Computed values

Compound, Space group, Functional, Result
Pt₅NiV₂, Pbam, DFT-r2SCAN, states at the Fermi level 0.92 per eV per atom
YLiCl₄, I4₁/a, DFT-r2SCAN, energy above hull 10 meV/atom; cohesive energy 4.25 eV/atom; density 2.92 g/cm³
Y₂TeSe₂, Immm, DFT-HSE06, theoretical least direct gap 2.55 eV; theoretical band gap with spin-orbit coupling 1.96 eV; theoretical least direct gap with spin-orbit coupling 2.48 eV
Ag₂K₂GeSe₄, Fddd, r²SCAN+rVV10, volume 27.2 Å³ per atom
LaAl3Ge3, R-3, DFT-r2SCAN, states at the Fermi level 0.042 per eV per atom
KSrB5O9, P21/c, DFT-r2SCAN, energy of formation -2.74 eV per atom
Ga₂AgPt₂, P4/mbm, DFT-r2SCAN, interband ε2 (3 eV) 13; interband ε2 (5 eV) 6.9
C₆H₆N₆O₃, P2₁/m, r²SCAN+rVV10, mean Bader charge (C) 0.56 e; mean Bader charge (H) 0.08 e; mean Bader charge (O) -0.39 e; mean Bader charge (N) -0.45 e
Ca5Mg2, R-3m, DFT-r2SCAN, unscreened plasma energy of free electrons 3.43 eV; least unscreened plasma energy over polarisations 3.23 eV; lowest plasmon 9.12 eV; plasmonic quality −ε1/ε2 at 633 nm 1.8; sunlight absorbed by an opaque piece 25 %; daylight through a 10 nm film 58 %
Ga₄RhNi₂La, R-3m, DFT-r2SCAN, reflectance (450 nm) 50 %; reflectance (550 nm) 48 %; reflectance (633 nm) 51 %; reflectance (650 nm) 50 %
Ru₂CaPN, Cmcm, DFT-r2SCAN, colour CIELAB (L*) 77; colour CIELAB (a*) 0.00; colour CIELAB (b*) -1; colour CIELAB (C*) 1
CdSrOS, P6₃mc, DFT-r2SCAN, energy above hull 0.0 meV/atom; cohesive energy 4.08 eV/atom; density 4.77 g/cm³